Computed values

formula  case  functional  remark  result
clean anatase-TiO$_{2}$(101) slab  Si atom (bonded to 3 H and N; one of 3 alike) of intact adsorbed trisilylamine, coverage 0.86 per nm²  PBEsol ΔSCF on r²SCAN+rVV10 geometries  its lab check passed, but had no case like this; at best metastable, as a reacted form is lower  binding energy E$_{b}$ of the silicon 2p3/2 level with respect to the vacuum level of the surface without adsorbates (calibrated to one measured line) 106.72 eV
clean (0001) surface of β-Si$_{3}$N$_{4}$  surface Si atom (bonded to H and 3 N; 0.2 Å below the adsorbate-free surface's top heavy atom) beside reacted SiH3(NMe2) (split into C2H8NSi (on N and Si) and H (on Si)), coverage 0.67 per nm²  PBEsol ΔSCF on r²SCAN+rVV10 geometries  its lab check passed, but had no case like this; the surface is metastable, as it has a lower form; other products may be lower  binding energy E$_{b}$ of the silicon 2p3/2 level with respect to the vacuum level of the surface without adsorbates (calibrated to one measured line) 107.11 eV; Si 2p3/2 binding energy shift relative to the substrate peak 0.38 eV
NH$_{2}$/H-terminated Si(100)-(2×1) (one of each per dimer, all NH$_{2}$ on the same side of the dimer row)  Si atom (bonded to 3 Cl and Si) of intact adsorbed Si2Cl6, coverage 0.85 per nm²  HSE06 ΔSCF on r²SCAN+rVV10 geometries  its lab check passed, but had no case like this  binding energy E$_{b}$ of the silicon 2p3/2 level with respect to the vacuum level of the surface without adsorbates (calibrated to one measured line) 106.45 eV; Si 2p3/2 binding energy shift relative to the substrate peak 3.09 eV
hydroxylated (0001) surface of α-Al$_{2}$O$_{3}$ with a bridging OH density of 15.3 nm⁻²  Si atom (in a molecule with no bond to the surface; bonded to N and 3 C; one of 2 alike) of intact adsorbed SiMe3(NHSiMe3), coverage 0.73 per nm²  r²SCAN ΔSCF on r²SCAN+rVV10 geometries  its lab check passed, but had no case like this  binding energy E$_{b}$ of the silicon 2p3/2 level with respect to the vacuum level of the surface without adsorbates (calibrated to one measured line) 104.93 eV
hydroxylated (0001) surface of wurtzite ZnO with 5.6 bridging OH groups per nm²  Si atom (bonded to 3 H and N, and to O of the surface; one of 2 alike) of intact adsorbed trisilylamine, coverage 0.92 per nm²  r²SCAN ΔSCF on r²SCAN+rVV10 geometries  its lab check passed, but had no case like this; the slab has an unscreened polarization field; the slab's own field lowers the top's lines by roughly 0.2 eV against the substrate's; at best metastable, as a reacted form is lower; a bond of the surface opens  binding energy E$_{b}$ of the silicon 2p3/2 level with respect to the vacuum level of the surface without adsorbates (calibrated to one measured line) 104.37 eV
hydroxylated monoclinic ZrO2(-111), with 4.5 bridging OH per nm²  Si atom (bonded to 2 H and N, and to 2 O of the surface) of intact adsorbed SiH3(NiPr2), coverage 0.75 per nm²  r²SCAN ΔSCF on r²SCAN+rVV10 geometries  its lab check passed, but had no case like this; a bond of the surface opens  binding energy E$_{b}$ of the silicon 2p3/2 level with respect to the vacuum level of the surface without adsorbates (calibrated to one measured line) 105.49 eV
Si0.5Ge0.5(100)-(2×1), with one Cl on each dimer atom  surface Si atom (bonded to Cl and Ge, and to 2 O of the adsorbate; 1.4 Å below the adsorbate-free surface's top heavy atom) beside reacted O2 (split into 2 × O (on Si)), coverage 0.82 per nm²  r²SCAN ΔSCF on r²SCAN+rVV10 geometries  one random arrangement of the alloy; other products may be lower  binding energy E$_{b}$ of the silicon 2p3/2 level with respect to the vacuum level of the surface without adsorbates (calibrated to one measured line) 107.60 eV; Si 2p3/2 binding energy shift relative to the substrate peak 2.29 eV; initial-state component of the Si 2p3/2 binding energy shift with respect to the substrate line 1.17 eV; final-state (screening) contribution to the Si 2p3/2 binding energy shift from the substrate line 1.12 eV
bare GaAs(110)  Si atom (bonded to 4 O) of intact adsorbed Si(OEt)4, coverage 0.74 per nm²  PBEsol ΔSCF on r²SCAN+rVV10 geometries  its lab check passed, but had no case like this  binding energy E$_{b}$ of the silicon 2p3/2 level with respect to the vacuum level of the surface without adsorbates (calibrated to one measured line) 108.05 eV
bare Al(111)  Si atom (in SiH2; bonded to 2 H, and to 2 Al of the surface) of the adsorbed product of the step SiH3* → SiH2* + H* (earlier: SiH4 dissociates at its bond to H), coverage 0.91 per nm²  PBEsol ΔSCF on r²SCAN+rVV10 geometries  its lab check passed, but had no case like this; the product may have lower forms  Si 2p3/2 binding energy (referenced to the Fermi level, calibrated to one measured line) 99.01 eV
amorphous SiO2 with 4.1 F per nm²  surface Si atom (bonded to 4 O, and to N of the adsorbate; 1.2 Å below the adsorbate-free surface's top heavy atom) beside intact adsorbed HfCp(NMe2)3, coverage 0.69 per nm²  HSE06 ΔSCF on r²SCAN+rVV10 geometries  its lab check passed, but had no case like this; one small patch, and a learned potential made the glass; the surface is metastable, as it has a lower form  binding energy E$_{b}$ of the silicon 2p3/2 level with respect to the vacuum level of the surface without adsorbates (calibrated to one measured line) 109.07 eV; Si 2p3/2 binding energy shift relative to the substrate peak -0.50 eV
bare m-HfO$_{2}$($\bar{1}$11) surface  Si atom (bonded to 3 Cl and Si, and to O of the surface) of intact adsorbed Si2Cl6, coverage 0.76 per nm²  r²SCAN ΔSCF on r²SCAN+rVV10 geometries  its lab check passed, but had no case like this; at best metastable, as a reacted form is lower  binding energy E$_{b}$ of the silicon 2p3/2 level with respect to the vacuum level of the surface without adsorbates (calibrated to one measured line) 107.51 eV
uncovered (111) face of CoSi$_{2}$ with a terminal silicon–cobalt–silicon trilayer  surface Si atom (bonded to 3 Co and 3 Si, and to C of the adsorbate; level with the adsorbate-free surface's top heavy atom) beside reacted AlMeCl2 (split into AlCl2 (on Co) and CH3 (on Si)), coverage 0.91 per nm²  PBEsol ΔSCF on r²SCAN+rVV10 geometries  its lab check passed, but had no case like this; other products may be lower  Si 2p3/2 binding energy (referenced to the Fermi level, calibrated to one measured line) 99.15 eV; Si 2p3/2 binding energy shift relative to the substrate peak -0.42 eV
OH/H-terminated Ge(100)-(2×1) (one of each per dimer, all OH on the same side of the dimer row)  Si atom (in Cl5Si2; bonded to 2 Cl and Si, and to O of the surface) of the adsorbed product of the step O-H* + Si2Cl6 → O-Si(SiCl3)Cl2* + HCl (SiCl3 = trichlorosilyl), coverage 0.78 per nm²  PBEsol ΔSCF on r²SCAN+rVV10 geometries  its lab check passed, but had no case like this; the product may have lower forms  binding energy E$_{b}$ of the silicon 2p3/2 level with respect to the vacuum level of the surface without adsorbates (calibrated to one measured line) 107.09 eV
bare, unpassivated (001) surface of the C54 polymorph of TiSi$_{2}$  surface Si atom (bonded to 2 Si and 4 Ti, and to B of the adsorbate; level with the adsorbate-free surface's top heavy atom) beside intact adsorbed BH3, coverage 0.64 per nm²  r²SCAN ΔSCF on r²SCAN+rVV10 geometries  its lab check passed, but had no case like this; the thin slab distorts; the surface is metastable, as it has a lower form; a bond of the surface opens  Si 2p3/2 binding energy (referenced to the Fermi level, calibrated to one measured line) 99.01 eV; Si 2p3/2 binding energy shift relative to the substrate peak 0.04 eV; initial-state component of the Si 2p3/2 binding energy shift with respect to the substrate line 0.02 eV; final-state (screening) contribution to the Si 2p3/2 binding energy shift from the substrate line 0.02 eV
(111) surface of TiN with a full NH overlayer where the next nitrogen layer would lie  Si atom (in C4H12NSi; bonded to 2 H and N, and to N of the surface) of the adsorbed product of the step N-H* + SiH2(NEt2)2 → N-SiH2(NEt2)* + HNEt2, coverage 1.08 per nm²  PBEsol ΔSCF on r²SCAN+rVV10 geometries  its lab check passed, but had no case like this; an idealized termination; the product may have lower forms; the hole is probably overscreened in this small cell  Si 2p3/2 binding energy (referenced to the Fermi level, calibrated to one measured line) 101.09 eV
clean Rh(111)  Si atom (in a molecule with no bond to the surface; bonded to 3 H and N) of intact adsorbed SiH3(NiPr2), coverage 1.01 per nm²  RPBE ΔSCF on r²SCAN+rVV10 geometries  its lab check passed, but had no case like this; at best metastable, as a reacted form is lower; the hole is probably overscreened in this small cell; a charge-transfer final state, so the main line may lie higher  Si 2p3/2 binding energy (referenced to the Fermi level, calibrated to one measured line) 101.05 eV